Computed values

| formula | symmetry | case | method | remark | valence band maximum below the vacuum level [eV] |
|---|---|---|---|---|---|
| Ni2MgF6(110) | #136 | - | r2SCAN+U | - | 8.1 |
| AlCd2AgSe4(101) | #121 | - | r²SCAN | - | 5.8 |
| Mo4Lu2O15(100) | #14 | - | r²SCAN | - | 8.5 |
| SrS | Pm-3m | (111) surface | r²SCAN | - | 3.9 |
| spinel Sc2ZnO4(100) | - | - | r2SCAN+rVV10 | - | 5.7 |
| tetragonal LaOF | P4/nmm | (101) surface | r²SCAN | - | 5.8 |
| Zr3N4(100) | #62 | - | r²SCAN | - | 5.7 |
| 2H delafossite AlCuO2(10-10) | - | - | r²SCAN | - | 4.8 |
| V2TiO4(310) | #227 | - | r2SCAN+rVV10 | - | 3.6 |
| Sc2GeSe4(100) | #12 | - | r2SCAN+rVV10 | - | 5.1 |
| GaAuO2(10-10) | #194 | - | r²SCAN | - | 5.1 |
| CdBaS2(101) | #62 | - | r2SCAN+rVV10 | - | 4.9 |
| Sb3Te2S2(10-1) | #12 | - | r2SCAN+rVV10 | - | 4.5 |
| rhodonite (MnSiO3) | P-1 | (01-1) surface | r2SCAN+U | - | 5.9 |
| SiSe(100) | #14 | - | r2SCAN+rVV10 | - | 4.9 |
| SnSr4N4(-113) | #2 | - | r2SCAN+U | - | 2.6 |
| Ti2In2O7(110) | #12 | - | r²SCAN | - | 7.4 |
| PHS2 | Pna21 | (100) surface | r²SCAN | - | 6.2 |
| TiCdLi2O4(001) | #121 | - | r²SCAN | - | 4.9 |
| Tm2O2S(01-11) | #164 | - | r²SCAN | 4f levels left out | 5.5 |
| ZnSrB2O5(001) | #5 | - | r²SCAN | - | 4.6 |
| CaBaSi(101) | #62 | - | r2SCAN+rVV10 | - | 2.4 |
| TaNdCa2O6(010) | #7 | - | r²SCAN | 4f levels left out | 5.9 |
| AgBSe2 | I-42d | (110) surface | r²SCAN | - | 5.6 |